First-principles data

1. BPSi₂ [I4̄2d, #122], (110)-oriented surface, t_film = 12.3 Å: LDA (remark: doubtful: it includes the strain energy of another functional's geometry) E_surf 1.93 J m-2
2. TiNbMo4Ru2 [R-3m], (11-20) surface, 8.8 Å film: HSE06 (remark: doubtful: it includes the strain energy of another functional's geometry) E_surf 2.63 J m-2
3. SrTe [P63/mmc], (10-10) surface, 8.0 Å film: HISS+SOC (remark: doubtful: it includes the strain energy of another functional's geometry) E_surf 0.46 J m-2
4. GaIrZr₄ [I422, #97], (100)-oriented surface, t_film = 6.6 Å: r2SCAN E_surf 1.99 J m-2
5. Au₂CaMg₄ [P4₂/mnm, #136], (001)-oriented surface, t_film = 4.4 Å: vdW-DF-cx (remark: doubtful: it includes the strain energy of another functional's geometry) E_surf 1.14 J m-2
6. CuCdAlTe3 [Cm], (010) surface, 4.3 Å film: WC (remark: doubtful: it includes the strain energy of another functional's geometry) E_surf 0.37 J m-2
7. Ni₃Sn [Pmmn, #59], (001)-oriented surface, t_film = 4.5 Å: PBEsol E_surf 1.54 J m-2
8. σ-Ni₂O₇P₂, (010)-oriented surface, t_film = 4.9 Å: HSE06 (remark: not the ground state) E_surf 0.60 J m-2
9. BaOsF6 [R-3m], (11-20) surface, 7.5 Å film: r2SCAN E_surf 0.26 J m-2
10. In2Te3 [R-3c], (10-11) surface, 9.2 Å film: BLYP (remark: doubtful: it includes the strain energy of another functional's geometry) E_surf -0.24 J m-2
11. S₅Sc₅Se [C2/m, #12], (100)-oriented surface, t_film = 5.5 Å: HSE06 (remark: doubtful: it includes the strain energy of another functional's geometry) E_surf 1.58 J m-2
12. ordered Cd₀.₈Hg₀.₂S₀.₆Te₀.₄ [Cm, #8], (010)-oriented surface, t_film = 4.3 Å: HSE06 E_surf 0.21 J m-2